First-principles data

Q: What does HSE06 hybrid DFT give for ordered K₀.₅Na₀.₅Cl [P4/mmm, no. 123]?
A: The calculated direct band gap is 6.19 eV.